VCrB8 in P2/m by r2SCAN+rVV10 => formation enthalpy -0.30 eV/atom
Y(O2)F in P-421m by r2SCAN+rVV10 => formation enthalpy -2.83 eV/atom
Ag2NiTeO6 in R3 by r2SCANh => formation enthalpy -0.77 eV/atom
Ni2(AsO4)F in Pnnm by r2SCAN+U => formation enthalpy -1.57 eV/atom
Ca3Mg2Al4Si4As2 in C2/m by DFT (r2SCAN) => formation enthalpy -0.57 eV/atom
Mg8Ni5O14 in P-1 by r2SCAN+U => formation enthalpy -2.23 eV/atom
hafnium oxide (HfO2) in C2/m by DFT (r2SCAN) => formation enthalpy -3.72 eV/atom; vs experimental value: HfO2 (monoclinic, P21/c): formation enthalpy = -3.9547 eV/atom (298 K)
Lu2ZrO5 in Cmcm by r2SCAN0 => formation enthalpy -3.86 eV/atom
Mg7Ge2Bi2 in Fd-3m by hybrid DFT (HSE06) => formation enthalpy -0.24 eV/atom
CsCu3Se3 in Pm-3n by DFT (r2SCAN) => formation enthalpy -0.55 eV/atom
Ac4InTe3 in Pm-3m by r2SCAN+rVV10 => formation enthalpy -1.51 eV/atom
platinum(II) iodide (PtI2) in Cmce by HSEsol => formation enthalpy -0.24 eV/atom; vs experimental value: PtI2 (phase not stated): formation enthalpy = -0.0577 eV/atom (298 K)
MgHf3B8 in Pmmm by DFT (r2SCAN) => formation enthalpy -0.82 eV/atom
strontium metatantalate (SrTa2O6) in P-31m by r2SCANh => formation enthalpy -3.27 eV/atom
Cs3Ag2GaS4 in P21/c by r2SCAN+rVV10 => formation enthalpy -0.98 eV/atom
gallium niobate (GaNbO4) in I41md by hybrid DFT (HSE06) => formation enthalpy -2.37 eV/atom
AlTa7N8 in Fm-3m by DFT (r2SCAN) => formation enthalpy -1.02 eV/atom
CaP4 in P21/c by DFT (r2SCAN) => formation enthalpy -0.60 eV/atom
CaB2C14 in Imm2 by DFT (r2SCAN) => formation enthalpy -0.07 eV/atom
Ag2ZnSnTeS3 in Cm by r2SCAN+rVV10 => formation enthalpy -0.39 eV/atom
AgMoIO6 in P-421m by r2SCAN+rVV10 => formation enthalpy -1.10 eV/atom
Mg7Be5Si6O24 in P1 by DFT (r2SCAN) => formation enthalpy -3.02 eV/atom
magnesium metasilicate (MgSiO3) in Pbca by DFT (r2SCAN) => formation enthalpy -3.07 eV/atom; vs experimental value: formation enthalpy = -1545.6 kJ/mol (enstatite, 298.15 K)
Ag2Ti2VO6(PO4) in P21 by r2SCAN+rVV10 => formation enthalpy -2.40 eV/atom
Fe9Ga2Ge3Te8 in P3m1 by DFT (r2SCAN) => formation enthalpy -0.11 eV/atom
AlB2-type yttrium diboride by DFT (r2SCAN) => formation enthalpy -0.63 eV/atom
CaV2O5 in Pmmn by r2SCAN+U => formation enthalpy -2.81 eV/atom
Tl2Sr2Pb2Mg3Ge4S16 in I-42d by hybrid DFT (HSE06) => formation enthalpy -0.97 eV/atom
Ag2CdSnSe3S in Cm by r2SCAN+rVV10 => formation enthalpy -0.39 eV/atom
Sr4Be2GeSi3O14 in Cm by DFT (r2SCAN) => formation enthalpy -3.06 eV/atom
Hf2GeSiTe2 in Pccm by DFT (r2SCAN) => formation enthalpy -0.77 eV/atom
silicon phosphide (SiP) in I4/m by DFT (r2SCAN) => formation enthalpy -0.15 eV/atom; vs experimental value: SiP (Cmc21): formation enthalpy = -61.9 kJ/mol (298 K)